r²SCAN-D4//PBE0-D3(BJ) gives gaseous RuOF4 an energy of the triplet relative to the singlet of 15.5 kJ/mol.

PW6B95-D3(BJ)//ωB97X-D3(BJ) predicts that gaseous Rh(C2H4)(acac) (acac: acetylacetonate) has a ΔE(singlet → triplet) of 39.2 kJ/mol.

ωB97M(2)//PBE0-D3(BJ) gives gaseous CoCp(CO)(N2) (remark: a ground state's spin is unsure) an energy of the triplet above the singlet of 172.0 kJ/mol.

PBE0-D3(BJ) gives gaseous Ru(allyl)2 (remark: a ground state's spin is unsure) an energy of the triplet above the singlet of 2.8 kJ/mol.